Calculated properties

Q: What does r2SCAN meta-GGA give for Au in Fm-3m (tensile axis ∥ [100], all other σij = 0) (remark: past the first instability in r2SCAN)?
A: The bond length d of the most stretched Au–Au pair at a tensile strain of 7.5% is 2.987 angstrom.

Q: What does r2SCAN meta-GGA give for AuSn in P6_3/mmc (NiAs structure, under uniaxial tensile stress along [0001])?
A: The bond length d of the most stretched Au–Au pair at a tensile strain of 0% is 2.803 angstrom, the bond length d of the most stretched Au–Au pair at a tensile strain of 1% is 2.831 angstrom, the bond length d of the most stretched Au–Au pair at a tensile strain of 2.5% is 2.873 angstrom, the bond length d of the most stretched Au–Au pair at a tensile strain of 5% is 2.943 angstrom, the bond length d of the most stretched Au–Au pair at a tensile strain of 6.2% is 2.978 angstrom and the bond length d of the most stretched Au–Au pair at a tensile strain of 6.6% is 2.990 angstrom.